Computed values

According to DFT-HSE06, Li8CeS6 in #148 has a calculated minimum direct energy gap of 2.69 eV and a calculated fundamental gap including spin–orbit effects of 2.49 eV.
According to GW (G0W0 from r2SCAN), MoN2 in #187 has a calculated minimum direct energy gap of 1.64 eV, a quasiparticle residue at the top of the valence band of 0.77, a quasiparticle renormalization factor Z at the CBM of 0.77, a calculated fundamental gap including spin–orbit effects of 1.22 eV and a calculated SOC-corrected minimum direct gap of 1.63 eV.
According to DFT-HSE06, C15H10Cl2N2O2 in #2 has a calculated minimum direct energy gap of 2.80 eV and a calculated fundamental gap including spin–orbit effects of 2.80 eV.
At the DFT-HSE06 level, Cs2VCl3F in #71 shows a calculated minimum direct energy gap of 3.98 eV.
At the DFT-HSE06 level, Ca3CoN3 in P63/m shows a calculated minimum direct energy gap of 2.11 eV.
According to DFT-HSE06, K3YBi2Se6 in C2/m has a calculated minimum direct energy gap of 2.56 eV, a calculated fundamental gap including spin–orbit effects of 1.88 eV and a calculated SOC-corrected minimum direct gap of 1.97 eV.
At the DFT-HSE06 level, C10H16Li4N2O10 in #2 shows a calculated minimum direct energy gap of 6.14 eV and a calculated fundamental gap including spin–orbit effects of 6.09 eV.
At the DFT-HSE06 level, SrCaZnSbAs in #36 shows a calculated minimum direct energy gap of 1.39 eV, a calculated fundamental gap including spin–orbit effects of 0.63 eV and a calculated SOC-corrected minimum direct gap of 1.32 eV.
According to DFT-HSE06, CdI2-type SiS2 in P-3m1 has a calculated minimum direct energy gap of 2.85 eV and a calculated fundamental gap including spin–orbit effects of 2.21 eV.
At the DFT-HSE06 level, BaScOsO6 in #149 shows a calculated minimum direct energy gap of 1.10 eV.
According to DFT-HSE06, CaAgAs in #62 has a calculated minimum direct energy gap of 0.42 eV, a calculated fundamental gap including spin–orbit effects of 0.40 eV and a calculated SOC-corrected minimum direct gap of 0.40 eV.
At the DFT-HSE06 level, Te4O9 in #148 shows a calculated minimum direct energy gap of 3.77 eV, a calculated fundamental gap including spin–orbit effects of 3.56 eV and a calculated SOC-corrected minimum direct gap of 3.73 eV.
At the DFT-HSE06 level, Be2Sn2As3P in #5 shows a calculated minimum direct energy gap of 1.54 eV, a calculated fundamental gap including spin–orbit effects of 1.26 eV and a calculated SOC-corrected minimum direct gap of 1.44 eV.
At the DFT-HSE06 level, Cs3NaU3Se8 in R-3m shows a calculated minimum direct energy gap of 2.32 eV.
At the DFT-HSE06 level, BiAlSe3 in #40 shows a calculated minimum direct energy gap of 2.48 eV, a calculated fundamental gap including spin–orbit effects of 1.58 eV and a calculated SOC-corrected minimum direct gap of 1.85 eV.
At the DFT-HSE06 level, Fr2HF in #141 shows a calculated minimum direct energy gap of 3.59 eV, a calculated fundamental gap including spin–orbit effects of 3.53 eV and a calculated SOC-corrected minimum direct gap of 3.55 eV.
At the DFT-HSE06 level, Co2ZrGe4O12 in #125 shows a calculated minimum direct energy gap of 4.09 eV.
At the DFT-HSE06 level, SrMg3TiN4 in #8 shows a calculated minimum direct energy gap of 3.52 eV and a calculated fundamental gap including spin–orbit effects of 3.36 eV.
At the DFT-HSE06 level, Rb5AtCl4 in C2/m shows a calculated minimum direct energy gap of 4.40 eV, a calculated fundamental gap including spin–orbit effects of 3.77 eV and a calculated SOC-corrected minimum direct gap of 3.77 eV.
According to DFT-HSE06, Sr3Ca3Ru4O14 in P1 has a calculated minimum direct energy gap of 0.99 eV.
According to GW (G0W0 from r2SCAN), Y6TeO12 in #148 has a calculated minimum direct energy gap of 5.64 eV, a quasiparticle residue at the top of the valence band of 0.78, a quasiparticle renormalization factor Z at the CBM of 0.82, a calculated fundamental gap including spin–orbit effects of 5.50 eV and a calculated SOC-corrected minimum direct gap of 5.64 eV.
At the DFT-r2SCAN level, Rb6CdO4 in #186 shows a calculated minimum direct energy gap of 1.91 eV.
According to GW (G0W0 from r2SCAN), CdZnSi2P4 in #82 has a calculated minimum direct energy gap of 2.25 eV, a quasiparticle residue at the top of the valence band of 0.77, a quasiparticle renormalization factor Z at the CBM of 0.80, a calculated fundamental gap including spin–orbit effects of 2.24 eV and a calculated SOC-corrected minimum direct gap of 2.24 eV.
According to DFT-HSE06, Cu2AsPO7 in #8 has a calculated minimum direct energy gap of 4.27 eV.
According to GW (G0W0 from r2SCAN), Co(SO4)F in P-1 has a calculated minimum direct energy gap of 1.93 eV, a calculated fundamental gap including spin–orbit effects of 1.92 eV, a quasiparticle residue at the top of the valence band of 0.59 and a quasiparticle renormalization factor Z at the CBM of 0.55.
At the DFT-HSE06 level, LaAg(CO3)2 in #15 shows a calculated minimum direct energy gap of 4.99 eV and a calculated fundamental gap including spin–orbit effects of 4.92 eV.
At the DFT-HSE06 level, Sr4Bi4Mn2Nb4O23 in #12 shows a calculated minimum direct energy gap of 2.37 eV and a calculated fundamental gap including spin–orbit effects of 2.14 eV.
According to DFT-HSE06, NaY2TaO6 in #146 has a calculated minimum direct energy gap of 6.21 eV, a calculated fundamental gap including spin–orbit effects of 6.13 eV and a calculated SOC-corrected minimum direct gap of 6.15 eV.
At the DFT-HSE06 level, Ba2Ta3WO12 in #166 shows a calculated minimum direct energy gap of 1.77 eV.
According to DFT-HSE06, Rb3NaTl2Cl6 in #12 has a calculated minimum direct energy gap of 4.66 eV, a calculated fundamental gap including spin–orbit effects of 4.47 eV and a calculated SOC-corrected minimum direct gap of 4.48 eV.
According to DFT-HSE06, SrFe2F6 in #12 has a calculated minimum direct energy gap of 3.62 eV.
At the DFT-HSE06 level, CsH2I in #59 shows a calculated minimum direct energy gap of 5.40 eV, a calculated fundamental gap including spin–orbit effects of 5.10 eV and a calculated SOC-corrected minimum direct gap of 5.10 eV.